Computed values

1. TaNbMn2Ru4 [R-3m], ε_biax = -1% in the (0001) plane: PBE net magnetization 1.02 Bohr magnetons per atom